Simulation summary

compound, space group, system, method, remark, "Eb to the dislocation (Eb > 0 attractive), EF − E_VBM = 0.76 eV [eV]", "Eb to the dislocation (Eb > 0 attractive), EF − E_VBM = 2.61 eV [eV]"
SiC, No. 186, "substitutional Ni on the Si site at the Si-core 90° Shockley partial in the basal plane, 4H polytype, Burgers vector 1/3⟨1-100⟩, line along ⟨11-20⟩, glide plane (0001), core structure: glide set, with the single-period reconstruction, one defect per 12.3 Å of line", HSE06 on r2SCAN geometries, the same calculation in r2SCAN missed its lab check in Si, 3.25, 1.83